Relaxed structures from a DFT study of Ta(N(CH3)2)2 adsorbed on Al-terminated Al3Ta(110) precovered with 17.2 Al per nm²

They can include metastable forms and reference structures, such as a clean host or a free molecule. Learned potentials proposed many of the starting structures, and made any amorphous part.

A slab (Al90C4H12N2Ta19), relaxed in rev-vdW-DF2 with the first 48 atoms held:
127
Lattice="10.8783 0 0 -2.7196 12.8247 0 0 0 30" pbc="T T F"
Al 1.36 2.138 6
Al 4.079 2.138 6
Al 6.799 2.138 6
Al 9.518 2.138 6
Al -1.36 6.412 6
Al 1.36 6.412 6
Al 4.079 6.412 6
Al 6.799 6.412 6
Al -1.36 10.687 6
Al 1.36 10.687 6
Al 4.079 10.687 6
Al 6.799 10.687 6
Al 0 0 7.36
Ta 2.72 0 7.36
Al 5.439 0 7.36
Ta 8.159 0 7.36
Ta 0 4.275 7.36
Al 2.72 4.275 7.36
Ta 5.439 4.275 7.36
Al 8.159 4.275 7.36
Al 0 8.55 7.36
Ta 2.72 8.55 7.36
Al 5.439 8.55 7.36
Ta 8.159 8.55 7.36
Al 1.36 2.138 8.72
Al 4.079 2.138 8.72
Al 6.799 2.138 8.72
Al 9.518 2.138 8.72
Al -1.36 6.412 8.72
Al 1.36 6.412 8.72
Al 4.079 6.412 8.72
Al 6.799 6.412 8.72
Al -1.36 10.687 8.72
Al 1.36 10.687 8.72
Al 4.079 10.687 8.72
Al 6.799 10.687 8.72
Ta 0 0 10.079
Al 2.72 0 10.079
Ta 5.439 0 10.079
Al 8.159 0 10.079
Al 0 4.275 10.079
Ta 2.72 4.275 10.079
Al 5.439 4.275 10.079
Ta 8.159 4.275 10.079
Ta 0 8.55 10.079
Al 2.72 8.55 10.079
Ta 5.439 8.55 10.079
Al 8.159 8.55 10.079
Al 1.361 2.138 11.437
Al 4.082 2.135 11.435
Al 6.796 2.134 11.429
Al 9.518 2.14 11.443
Al -1.359 6.411 11.431
Al 1.363 6.413 11.445
Al 4.085 6.414 11.438
Al 6.796 6.416 11.436
Al -1.357 10.684 11.44
Al 1.365 10.688 11.447
Al 4.079 10.689 11.444
Al 6.793 10.682 11.432
Ta 2.728 0.001 12.745
Ta 5.445 4.27 12.73
Ta 2.729 8.546 12.746
Ta 8.155 0.002 12.75
Ta 0.002 4.279 12.762
Ta 8.152 8.543 12.753
Al 2.731 4.267 12.904
Al 8.154 4.262 12.91
Al 0.009 8.553 12.908
Al -2.718 12.82 12.918
Al 5.443 0 12.964
Al 5.438 8.554 12.983
Al 6.798 2.115 14.143
Al 6.788 10.697 14.138
Al 1.356 2.136 14.168
Al 4.087 2.128 14.16
Al 9.52 2.136 14.183
Al 1.366 6.4 14.179
Al 4.087 6.37 14.155
Al 6.776 6.389 14.163
Al 9.498 6.41 14.151
Al -1.374 10.687 14.179
Al 1.354 10.714 14.183
Al 4.073 10.701 14.18
Al 5.487 4.164 15.544
Al 2.667 8.56 15.46
Al 2.708 0.043 15.568
Al 8.08 0 15.567
Al 0.016 4.305 15.601
Al 7.997 8.543 15.576
Al -0.167 8.626 15.748
Al 10.854 0.052 15.802
Al 2.706 4.199 15.75
Al 8.202 4.18 15.79
Al 5.382 8.383 16.225
Al 2.627 12.654 16.192
Al -1.35 6.387 16.933
Al 6.849 10.752 16.93
Al 4.062 2.112 16.984
Al 6.766 2.077 16.966
Al 9.5 2.115 17.015
Al 1.344 2.162 17.003
Al 4.164 6.093 16.95
Al 6.89 6.223 16.969
Al 1.353 6.569 17.004
Al 4.156 10.644 16.981
Al -1.372 10.765 16.963
Al 1.313 10.445 17.238
Ta 3.2 8.363 18.14
H -0.061 8.307 18.983
N 1.607 9.627 19.044
H 6.159 9.15 19.482
H 3.006 11.156 19.574
N 4.364 8.102 19.723
C 0.438 8.988 19.683
H -0.291 9.755 20.008
C 2.154 10.615 20.008
H 6.347 7.464 20.052
C 5.721 8.378 20.128
H 2.672 6.908 20.201
H 1.376 11.351 20.283
C 3.684 7.148 20.596
H 0.747 8.413 20.575
H 4.234 6.19 20.657
H 2.497 10.109 20.927
H 5.759 8.726 21.178
H 3.554 7.555 21.616

A slab (Al90C4H12N2Ta19), relaxed in rev-vdW-DF2 with the first 48 atoms held:
127
Lattice="10.8783 0 0 -2.7196 12.8247 0 0 0 30" pbc="T T F"
Al 1.36 2.138 6
Al 4.079 2.138 6
Al 6.799 2.138 6
Al 9.518 2.138 6
Al -1.36 6.412 6
Al 1.36 6.412 6
Al 4.079 6.412 6
Al 6.799 6.412 6
Al -1.36 10.687 6
Al 1.36 10.687 6
Al 4.079 10.687 6
Al 6.799 10.687 6
Al 0 0 7.36
Ta 2.72 0 7.36
Al 5.439 0 7.36
Ta 8.159 0 7.36
Ta 0 4.275 7.36
Al 2.72 4.275 7.36
Ta 5.439 4.275 7.36
Al 8.159 4.275 7.36
Al 0 8.55 7.36
Ta 2.72 8.55 7.36
Al 5.439 8.55 7.36
Ta 8.159 8.55 7.36
Al 1.36 2.138 8.72
Al 4.079 2.138 8.72
Al 6.799 2.138 8.72
Al 9.518 2.138 8.72
Al -1.36 6.412 8.72
Al 1.36 6.412 8.72
Al 4.079 6.412 8.72
Al 6.799 6.412 8.72
Al -1.36 10.687 8.72
Al 1.36 10.687 8.72
Al 4.079 10.687 8.72
Al 6.799 10.687 8.72
Ta 0 0 10.079
Al 2.72 0 10.079
Ta 5.439 0 10.079
Al 8.159 0 10.079
Al 0 4.275 10.079
Ta 2.72 4.275 10.079
Al 5.439 4.275 10.079
Ta 8.159 4.275 10.079
Ta 0 8.55 10.079
Al 2.72 8.55 10.079
Ta 5.439 8.55 10.079
Al 8.159 8.55 10.079
Al 1.354 2.132 11.432
Al 4.082 2.134 11.441
Al 6.805 2.139 11.447
Al 9.518 2.139 11.444
Al 1.359 6.415 11.443
Al 4.081 6.412 11.437
Al 6.801 6.41 11.435
Al 9.516 6.409 11.429
Al -1.362 10.691 11.436
Al 1.361 10.686 11.431
Al 4.082 10.688 11.445
Al 6.805 10.689 11.438
Ta -0.003 4.277 12.75
Ta 5.448 4.276 12.745
Ta 8.165 8.545 12.73
Ta 5.448 12.821 12.747
Ta 2.722 8.554 12.762
Ta -0.006 12.818 12.753
Al 5.448 0.003 12.908
Al 2.722 4.27 12.918
Al -0.005 8.537 12.91
Al 5.451 8.542 12.904
Al -0.001 0.004 12.983
Al 8.163 4.275 12.964
Al 1.349 2.147 14.138
Al 9.518 6.39 14.143
Al 4.065 2.137 14.18
Al 6.794 2.164 14.184
Al 9.512 2.151 14.18
Al 1.361 6.411 14.183
Al 4.076 6.411 14.168
Al 6.807 6.403 14.159
Al 6.807 10.645 14.155
Al -1.382 10.664 14.163
Al 1.339 10.685 14.151
Al 4.086 10.675 14.18
Al 8.107 0.01 15.461
Al 8.208 8.438 15.544
Al -0.079 4.274 15.567
Al 5.428 4.318 15.567
Al 2.736 8.58 15.601
Al -0.159 12.818 15.576
Al 5.427 8.474 15.749
Al 5.274 0.077 15.75
Al 2.697 4.327 15.803
Al 0.045 8.455 15.789
Al 8.067 4.102 16.193
Al 8.104 12.658 16.223
Al 1.412 2.202 16.93
Al 6.886 10.367 16.95
Al 1.372 10.663 16.933
Al 9.597 2.094 16.982
Al 4.069 2.216 16.965
Al 1.341 6.39 17.015
Al 4.065 6.437 17.004
Al 6.783 6.386 16.984
Al 9.486 6.351 16.965
Al -1.267 10.498 16.968
Al 4.074 10.845 17.004
Al 6.756 1.893 17.243
Ta 5.926 12.636 18.141
N 7.051 1.074 19.048
H 2.664 12.577 18.989
H 0.725 0.61 19.48
H 8.449 2.604 19.576
C 5.883 0.434 19.688
N 7.09 12.382 19.724
H 5.155 1.2 20.014
C 7.6 2.06 20.012
H -1.803 11.752 20.059
C -2.432 12.665 20.13
H 5.404 11.182 20.203
H 6.821 2.794 20.291
C 6.414 11.427 20.598
H 3.474 12.684 20.58
H 6.968 10.471 20.661
H 7.947 1.553 20.929
H 0.323 0.194 21.178
H 6.281 11.836 21.617

A slab (Al90C4H12N2Ta19), relaxed in rev-vdW-DF2 with the first 48 atoms held:
127
Lattice="10.8783 0 0 -2.7196 12.8247 0 0 0 30" pbc="T T F"
Al 1.36 2.138 6
Al 4.079 2.138 6
Al 6.799 2.138 6
Al 9.518 2.138 6
Al -1.36 6.412 6
Al 1.36 6.412 6
Al 4.079 6.412 6
Al 6.799 6.412 6
Al -1.36 10.687 6
Al 1.36 10.687 6
Al 4.079 10.687 6
Al 6.799 10.687 6
Al 0 0 7.36
Ta 2.72 0 7.36
Al 5.439 0 7.36
Ta 8.159 0 7.36
Ta 0 4.275 7.36
Al 2.72 4.275 7.36
Ta 5.439 4.275 7.36
Al 8.159 4.275 7.36
Al 0 8.55 7.36
Ta 2.72 8.55 7.36
Al 5.439 8.55 7.36
Ta 8.159 8.55 7.36
Al 1.36 2.138 8.72
Al 4.079 2.138 8.72
Al 6.799 2.138 8.72
Al 9.518 2.138 8.72
Al -1.36 6.412 8.72
Al 1.36 6.412 8.72
Al 4.079 6.412 8.72
Al 6.799 6.412 8.72
Al -1.36 10.687 8.72
Al 1.36 10.687 8.72
Al 4.079 10.687 8.72
Al 6.799 10.687 8.72
Ta 0 0 10.079
Al 2.72 0 10.079
Ta 5.439 0 10.079
Al 8.159 0 10.079
Al 0 4.275 10.079
Ta 2.72 4.275 10.079
Al 5.439 4.275 10.079
Ta 8.159 4.275 10.079
Ta 0 8.55 10.079
Al 2.72 8.55 10.079
Ta 5.439 8.55 10.079
Al 8.159 8.55 10.079
Al 1.361 2.142 11.443
Al 4.078 2.14 11.442
Al 6.797 2.129 11.432
Al 9.522 2.131 11.443
Al -1.358 6.42 11.432
Al 1.361 6.41 11.442
Al 4.078 6.408 11.443
Al 6.795 6.419 11.443
Al -1.362 10.69 11.437
Al 1.36 10.687 11.433
Al 4.082 10.684 11.437
Al 6.799 10.687 11.437
Ta 2.718 0 12.729
Ta 2.721 8.55 12.729
Ta 8.156 8.555 12.74
Ta 5.442 12.82 12.741
Ta -0.007 4.283 12.774
Ta 5.446 4.267 12.774
Al 8.159 4.275 12.819
Al 0.002 8.573 12.923
Al 5.437 8.569 12.948
Al 2.718 12.802 12.923
Al 8.161 12.806 12.948
Al 2.72 4.275 12.975
Al 6.796 2.094 14.13
Al -1.357 6.457 14.13
Al 1.355 2.118 14.171
Al 4.075 2.114 14.176
Al 9.521 2.11 14.166
Al 1.364 6.436 14.176
Al 4.084 6.433 14.171
Al 6.797 6.439 14.166
Al -1.368 10.685 14.17
Al 1.36 10.688 14.159
Al 4.087 10.69 14.17
Al 6.799 10.688 14.171
Al 8.16 4.275 15.473
Al 2.74 8.557 15.537
Al -0.02 12.819 15.538
Al 8.165 0.011 15.582
Al 0.055 4.287 15.618
Al 5.384 4.265 15.617
Al 8.153 8.54 15.581
Al 0.01 8.58 15.832
Al 2.71 12.798 15.834
Al 10.864 0.007 15.925
Al 2.72 4.277 15.948
Al 5.454 8.544 15.925
Al 6.764 2.121 16.893
Al -1.325 6.432 16.892
Al 1.391 2.079 16.975
Al 4.071 2.067 16.973
Al 9.539 2.202 16.976
Al 6.779 6.349 16.975
Al 1.368 6.486 16.973
Al 4.049 6.474 16.975
Al -1.363 10.679 16.983
Al 1.36 10.688 16.985
Al 4.082 10.697 16.983
Al 6.799 10.688 16.979
Ta 8.161 4.276 18.214
H 0.383 3.633 19.085
H 5.064 4.929 19.084
H 4.662 3.246 19.538
N 6.728 3.712 19.496
N 9.589 4.841 19.499
H 0.774 5.319 19.539
C 5.354 4.093 19.735
C 0.088 4.467 19.736
H 6.552 1.751 20.3
H 8.213 2.394 20.261
H 8.099 6.154 20.262
H -1.121 6.801 20.308
C 7.159 2.668 20.43
C 9.153 5.883 20.434
H 0.233 4.163 20.791
H 5.213 4.398 20.79
H 7.051 3.014 21.475
H 9.258 5.534 21.478

A slab (Al90C4H12N2Ta19), relaxed in rev-vdW-DF2 with the first 48 atoms held:
127
Lattice="10.8783 0 0 -2.7196 12.8247 0 0 0 30" pbc="T T F"
Al 1.36 2.138 6
Al 4.079 2.138 6
Al 6.799 2.138 6
Al 9.518 2.138 6
Al -1.36 6.412 6
Al 1.36 6.412 6
Al 4.079 6.412 6
Al 6.799 6.412 6
Al -1.36 10.687 6
Al 1.36 10.687 6
Al 4.079 10.687 6
Al 6.799 10.687 6
Al 0 0 7.36
Ta 2.72 0 7.36
Al 5.439 0 7.36
Ta 8.159 0 7.36
Ta 0 4.275 7.36
Al 2.72 4.275 7.36
Ta 5.439 4.275 7.36
Al 8.159 4.275 7.36
Al 0 8.55 7.36
Ta 2.72 8.55 7.36
Al 5.439 8.55 7.36
Ta 8.159 8.55 7.36
Al 1.36 2.138 8.72
Al 4.079 2.138 8.72
Al 6.799 2.138 8.72
Al 9.518 2.138 8.72
Al -1.36 6.412 8.72
Al 1.36 6.412 8.72
Al 4.079 6.412 8.72
Al 6.799 6.412 8.72
Al -1.36 10.687 8.72
Al 1.36 10.687 8.72
Al 4.079 10.687 8.72
Al 6.799 10.687 8.72
Ta 0 0 10.079
Al 2.72 0 10.079
Ta 5.439 0 10.079
Al 8.159 0 10.079
Al 0 4.275 10.079
Ta 2.72 4.275 10.079
Al 5.439 4.275 10.079
Ta 8.159 4.275 10.079
Ta 0 8.55 10.079
Al 2.72 8.55 10.079
Ta 5.439 8.55 10.079
Al 8.159 8.55 10.079
Al 1.361 2.138 11.433
Al 4.083 2.138 11.449
Al 6.807 2.139 11.428
Al 9.514 2.142 11.435
Al 1.364 6.407 11.44
Al 6.799 6.413 11.441
Al 9.509 6.405 11.436
Al -1.361 10.69 11.442
Al 1.361 10.689 11.434
Al 4.082 10.684 11.432
Al 6.796 10.683 11.427
Al 4.085 6.413 11.45
Ta 2.73 8.55 12.74
Ta 8.149 8.553 12.748
Ta 5.446 12.817 12.727
Ta 2.721 0.007 12.76
Ta -0.019 4.267 12.772
Ta 5.459 4.27 12.761
Al 2.729 4.279 12.906
Al 0.002 8.545 12.912
Al 2.73 12.812 12.895
Al 8.154 12.814 12.904
Al 8.157 4.274 12.981
Al 5.439 8.546 12.96
Al 6.809 2.074 14.122
Al 9.511 6.441 14.148
Al 6.793 10.667 14.139
Al 1.338 2.13 14.153
Al 4.083 2.129 14.192
Al 9.495 2.1 14.166
Al 1.347 6.424 14.174
Al 4.072 6.42 14.195
Al 6.786 6.432 14.174
Al -1.36 10.681 14.182
Al 1.356 10.681 14.161
Al 4.084 10.669 14.155
Al 5.537 4.236 15.485
Al 5.466 12.695 15.545
Al 2.723 0.017 15.601
Al -0.23 4.273 15.591
Al 8.035 8.547 15.567
Al 2.693 8.588 15.559
Al 2.521 4.341 15.725
Al 2.688 12.73 15.728
Al -0.05 8.6 15.773
Al -2.687 12.69 15.767
Al 5.313 8.36 16.253
Al 6.853 1.839 16.889
Al 1.362 2.087 16.929
Al 8.242 4.139 16.852
Al 9.61 1.854 16.997
Al 4.057 2.317 17.011
Al 6.805 6.339 17.005
Al -1.347 6.538 16.968
Al 1.317 6.489 16.953
Al 6.75 10.607 16.96
Al -1.391 10.65 17.016
Al 1.328 10.7 16.993
Al 4.045 10.656 16.981
Al 3.991 6.141 17.257
Ta 5.833 4.006 18.232
H 2.597 4.071 19.007
N 4.285 5.367 19.062
H 5.723 6.855 19.601
C 3.132 4.713 19.717
N 6.642 3.358 19.937
H 5.64 1.501 20.045
C 4.865 6.323 20.036
H 2.429 5.474 20.105
H 7.829 5.1 20.153
H 4.109 7.075 20.33
H 7.386 1.437 20.428
C 6.462 2.041 20.534
H 8.676 3.566 20.489
H 3.474 4.09 20.565
C 7.71 4.1 20.596
H 5.198 5.791 20.944
H 6.235 2.129 21.613
H 7.501 4.217 21.677

A slab (Al90C4H12N2Ta19), relaxed in rev-vdW-DF2 with the first 48 atoms held:
127
Lattice="10.8783 0 0 -2.7196 12.8247 0 0 0 30" pbc="T T F"
Al 1.36 2.138 6
Al 4.079 2.138 6
Al 6.799 2.138 6
Al 9.518 2.138 6
Al -1.36 6.412 6
Al 1.36 6.412 6
Al 4.079 6.412 6
Al 6.799 6.412 6
Al -1.36 10.687 6
Al 1.36 10.687 6
Al 4.079 10.687 6
Al 6.799 10.687 6
Al 0 0 7.36
Ta 2.72 0 7.36
Al 5.439 0 7.36
Ta 8.159 0 7.36
Ta 0 4.275 7.36
Al 2.72 4.275 7.36
Ta 5.439 4.275 7.36
Al 8.159 4.275 7.36
Al 0 8.55 7.36
Ta 2.72 8.55 7.36
Al 5.439 8.55 7.36
Ta 8.159 8.55 7.36
Al 1.36 2.138 8.72
Al 4.079 2.138 8.72
Al 6.799 2.138 8.72
Al 9.518 2.138 8.72
Al -1.36 6.412 8.72
Al 1.36 6.412 8.72
Al 4.079 6.412 8.72
Al 6.799 6.412 8.72
Al -1.36 10.687 8.72
Al 1.36 10.687 8.72
Al 4.079 10.687 8.72
Al 6.799 10.687 8.72
Ta 0 0 10.079
Al 2.72 0 10.079
Ta 5.439 0 10.079
Al 8.159 0 10.079
Al 0 4.275 10.079
Ta 2.72 4.275 10.079
Al 5.439 4.275 10.079
Ta 8.159 4.275 10.079
Ta 0 8.55 10.079
Al 2.72 8.55 10.079
Ta 5.439 8.55 10.079
Al 8.159 8.55 10.079
Al 1.361 2.131 11.441
Al 4.075 2.147 11.447
Al 6.806 2.147 11.428
Al 1.359 6.407 11.427
Al 4.078 6.416 11.432
Al 6.796 6.414 11.434
Al 9.516 6.41 11.426
Al -1.357 10.688 11.443
Al 1.357 10.677 11.441
Al 4.084 10.685 11.435
Al 9.521 2.134 11.452
Al 6.805 10.696 11.453
Ta -0.002 4.273 12.727
Ta 5.436 4.287 12.734
Ta 2.708 8.537 12.731
Ta 8.157 8.546 12.725
Al 5.467 0.019 12.804
Ta 8.16 0.017 12.803
Ta 0.027 12.818 12.81
Al 2.71 4.319 12.938
Al 8.158 4.305 12.91
Al -0.013 8.491 12.937
Al 5.435 8.543 12.937
Al -2.697 12.823 12.976
Al 6.783 2.2 14.119
Al 1.316 10.556 14.145
Al 4.049 10.67 14.133
Al 1.341 2.221 14.154
Al 4.043 2.227 14.178
Al 9.488 2.184 14.205
Al -1.357 6.429 14.155
Al 1.355 6.406 14.156
Al 4.073 6.417 14.163
Al 6.792 6.423 14.163
Al -1.373 10.605 14.161
Al 6.761 10.666 14.194
Al 2.261 12.765 15.385
Al 0.061 4.333 15.549
Al 8.184 8.559 15.542
Al 2.241 0.013 15.561
Al 5.446 4.311 15.559
Al 2.696 8.49 15.561
Al 7.772 0.049 15.716
Al 8.214 4.402 15.79
Al 5.423 8.517 15.832
Al 10.442 0.057 15.88
Al 2.766 4.222 15.99
Al 0.03 8.749 16.105
Al 3.945 10.623 16.849
Al 6.822 2.387 16.901
Al 4.042 1.971 17.01
Al 1.274 2.171 16.96
Al 9.491 2.342 17.032
Al 4.1 6.392 16.983
Al -1.311 6.487 16.969
Al 1.383 6.455 16.964
Al 6.829 6.458 16.985
Al 6.654 10.604 17.001
Al -1.601 10.743 16.959
Al 1.1 11.016 17.149
Ta 5.846 0.077 18.029
H 2.6 0.393 18.895
N 1.45 11.782 18.953
H 5.983 12.064 19.32
H 2.739 10.151 19.461
N 6.987 0.418 19.615
C 0.33 12.498 19.593
H 9.025 0.913 19.86
C 1.929 10.748 19.905
H -0.455 11.785 19.91
C 8.34 0.046 19.972
H 5.416 1.724 20.202
H 1.101 10.069 20.18
H 3.395 0.222 20.488
C 6.429 1.419 20.524
H 7.056 2.33 20.541
H 2.318 11.22 20.824
H 5.674 12.529 21.023
H 6.356 1.02 21.552
